- gaseous Si2Cl6, name: hexachlorodisilane (HCDS): CCSD(T)//ωB97X-D3(BJ) (remark: not checked against measurements) electron affinity E(optimized neutral) − E(optimized anion) 1.13 eV, E(neutral) − E(anion) at the anion's equilibrium geometry 2.63 eV
- gaseous CHF=CF, name: 1,2-difluorovinyl radical: CCSD(T)//ωB97X-D3(BJ) electron affinity E(optimized neutral) − E(optimized anion) 2.04 eV
- gaseous MoO(NEtMe), name: (ethylmethylamido)oxomolybdenum: ωB97M-V//ωB97X-D3(BJ) (remark: not checked against measurements) electron affinity E(optimized neutral) − E(optimized anion) 0.84 eV
- gaseous CoO, name: cobalt monoxide: PBE0-D3(BJ)//ωB97X-D3(BJ) (remark: not checked against measurements; a ground state's spin is unsure) electron affinity E(optimized neutral) − E(optimized anion) 1.56 eV
- gaseous Mo(MeCp)(CO), name: carbonyl(methylcyclopentadienyl)molybdenum: ωB97M-V//ωB97X-D3(BJ) (remark: not checked against measurements; a ground state's spin is unsure) electron affinity E(optimized neutral) − E(optimized anion) 0.65 eV, E(neutral) − E(anion) at the anion's equilibrium geometry 0.75 eV
- gaseous FeCpH(CO)2, name: dicarbonyl(cyclopentadienyl)hydridoiron: ωB97M-V//ωB97X-D3(BJ) (remark: not checked against measurements; the double hybrid and the other functionals disagree) electron affinity E(optimized neutral) − E(optimized anion) 0.13 eV
- gaseous SiH2(CF3), name: dihydrido(trifluoromethyl)silicon: PBE0-D3(BJ)//ωB97X-D3(BJ) (remark: this method's mean absolute error is over its lab check's limit) electron affinity E(optimized neutral) − E(optimized anion) 2.10 eV
- gaseous Si(nBu)Cl3, name: butyltrichlorosilane: r²SCAN-D4//ωB97X-D3(BJ) (remark: this method's mean absolute error is over its lab check's limit) electron affinity E(optimized neutral) − E(optimized anion) 0.47 eV